First-principles data

We ran GGA-PBEsol on MoZrHf2N4 in P2/m, monoclinic and found that its mean distance d_avg of the 6 nearest atoms from the Mo site is 2.263 Å.